Si(100)-(2×1), with one H on each dimer atom, etch step (*Si)2(*SiH)SiF + HF(g) → (*Si)2SiF2 + *SiH2 (HF breaking the Si-Si dimer bond; biaxially strained by +2%), 1.23 nm² cell by r²SCAN+rVV10 (remark: not checked against measurements) => adsorption energy before reaction (negative if bound) -0.40 eV, reaction energy (from the separated reactants to the product) -1.65 eV